Simulation summary

With r²SCAN shifted to the HSE06 gap, we obtain for tetragonal Y2MoO6 (I4_1/acd, No. 142) an ordinary refractive index at 589 nm of 2.15 and a RI at 589 nm (along c) of 2.24. Calculations on monoclinic CoSI (C2/m, No. 12) with r²SCAN+rVV10 shifted to the HSE06 gap yield a RI (589 nm, ⊥ bc plane) of 3.60, a RI at 589 nm (along c) of 4.31 and a real part of the refractive index for E ∥ b at 589 nm of 5.27. With r²SCAN shifted to the HSE06 gap, we obtain for K2RaNb2O7 (I4/mmm) an ordinary refractive index at 589 nm of 2.12 and a RI at 589 nm (along c) of 2.15. Calculations on tetragonal LiCu2AsS4 (I-42m, No. 121) with r²SCAN shifted to the HSE06 gap yield an ordinary refractive index at 589 nm of 3.30 and a RI at 589 nm (along c) of 3.74.